DFT results

Compound	Symmetry	System	Functional	Remark	DOS within ~0.4 eV of E$_F$ [states/eV per atom]
NbSi2C3	P3m1	-	DFT-r2SCAN	-	0.339
bcc indium metal	-	substitutional Pb dopant, 1 in every 32 substituted	DFT-PBEsol	doubtful	0.570